First-principles data

CdGaAlSSe3 (P1), -1% biaxial strain in the (001) plane by hybrid DFT (HSE06) → atomic volume 25.3 A^3/atom
ordered ZrTaSi0.5Ge0.5 (Cmcm, orthorhombic) by DFT (r2SCAN) → crystal density 9.707 g/cm^3, avg. NN distance r_NN 2.762 Å, lattice constant a 5.455 Å, lattice constant b 14.83 Å, c lattice constant 5.456 Å, average nearest-neighbor distance around Ge (CN = 9) 2.790 Å
NaGeSb (R3m, rhombohedral) by hybrid DFT (HSE06) → computed electronic band gap 0.33 eV
ordered Al0.5In0.5P0.25As0.25Sb0.5 (Cm, monoclinic), -1% uniaxial strain parallel to [100] by hybrid DFT (HSE06) → longest center-to-vertex distance in the In coordination polyhedron 2.801 Å, average transverse strain 0.236 %
BaGeAs2O8 (C2/m, monoclinic), under biaxial strain of -3% in the (001) plane, other dimensions fixed by hybrid DFT (HSE06) → computed E_g^dir 5.305 eV
Zn3PdAg (C2/c, monoclinic), external pressure of 2.5 GPa by DFT (r2SCAN) → lattice constant a 4.609 Å, lattice constant b 13.94 Å, c lattice constant 4.716 Å, crystal density 9.463 g/cm^3, avg. NN distance r_NN 2.636 Å, shortest Zn nearest-neighbour distance 2.606 Å
NbW2Mo2C5 (P3m1) by hybrid DFT (HSE06) (remark: doubtful: it includes the strain energy of another functional's geometry) → formation energy from the elements -0.19 eV atom⁻¹
Cd3ZnO4 (P-43m), +0.5% biaxial strain in the (110) plane by r²SCAN+D3(BJ)-ATM → E_strained − E_unstrained 0.293 meV/atom, half-trace of the in-plane stress tensor (compression negative) 0.635 GPa